formula & case & theory & remark & initial-state contribution to the Ga 1s binding energy shift from the average over Ga atoms in the defect-free film [eV] & initial-state contribution to the Ga 1s binding energy shift, referenced to the same atom with no defect present [eV] \\
\hline
amorphous InGaZnO$_{4}$ with a low mass density of 4.75 g cm⁻³ & Ga atom (bonded to 5 O; 3.46 Å from the defect) at an O vacancy holding one H (charge -1; as H on metal; the missing O was bonded to 1 Ga and 3 Zn; nearest metals Ga at 1.7 Å, Zn at 1.8 Å, Zn at 2.1 Å, Ga at 3.7 Å and In at 3.7 Å) & r2SCAN & not checked against measurements; a learned potential made the glass; it may ionize in a larger cell; metals trap two of the electrons, and in HSE06 such forms are almost never as stable as charge +1; without the cell's charged background, about 0.2 eV higher per unit of positive charge; with the core hole its sign may differ & -0.36 & 0.11 \\